The point defect N_O (next to 2 Zr) in Ba3Zr2TaO9 (P-3m1) (substitution level 1/18) was studied in DFT (r2SCAN), where its ΔE_sub equals 2.82 eV.